face-centered cubic Li, (0 0 1) surface, slab thickness = 19.4 Å / MEAM (force field) / surface energy per unit area: 0.4 J/m²
trigonal Zn₃SeTe₂ (space group P3m1), neutral oxygen in an interstitial position (Oᵢ), periodic cell with 36 atoms / DFT (PBEsol) / maximum atomic displacement in the host lattice: 0.559 angstrom
orthorhombic Al₄TaTi (space group Amm2) / DFT (PBE) / lattice parameter along the a axis: 4.002 angstrom / unit cell dimension b: 3.931 angstrom / cell length c: 12.25 angstrom / density: 5.804 g/cm3 / mean nearest-neighbor separation: 2.729 angstrom / closest atom–atom distance: 2.717 angstrom
orthorhombic MoWTi₂Si₄ (space group Pmm2), neutral missing silicon atom (VSi) (next to 1 Mo, 6 Si, 4 Ti and 1 W), periodic cell with 32 atoms / DFT (PBEsol) / average outward displacement of the defect's nearest neighbors: -0.102 angstrom / maximum atomic displacement in the host lattice: 0.583 angstrom
TaNbN2 (space group P-6m2), (11-20) surface, 5.9 Å film / DFT (PBE) / surface energy per unit area: 2.9 J/m²
hexagonal GaInSSe (space group P6₃mc), 2D sheet, number of layers: 1 / PBE+D3(BJ) / mean nearest-neighbor separation: 2.514 angstrom / geometric thickness (center to center of the outermost atoms): 5.052 angstrom / lattice parameter along the a axis: 3.798 angstrom
orthorhombic NbTaNaKO₆ (space group Pmmm) / DFT (PBEsol) / K_0: 199 GPa
orthorhombic Si₄CGe₃ (space group Amm2) / DFT (PBEsol) / lattice parameter along the a axis: 3.715 angstrom / unit cell dimension b: 7.471 angstrom / cell length c: 10.53 angstrom
TaW3N4 (space group C2), neutral W vacancy (site 1 of 3), 24-atom cell / DFT (PBE) / DOS within ~0.4 eV of E_F: 0.289 states/eV per atom
monoclinic Zn₃Hg₂S₂Te₃ (space group Cm), neutral missing sulfur atom (VS) (next to 4 Hg), periodic cell with 30 atoms / HSE06 hybrid DFT (remark: doubtful) / M_tot per cell: 0.494 μB / max. atomic spin moment m_s: 0.105 μB
WC-type ZrS, (112̄0) surface, slab thickness = 6.9 Å / PET-OMat-S (machine-learned potential) / surface energy per unit area: 1.3 J/m²
trigonal Cd₂ZnMg₃Te₆ (space group P31m) / RPBE+D3 / directional harmonic mean hole mass ⟨1/m_h*⟩⁻¹: 0.317 m₀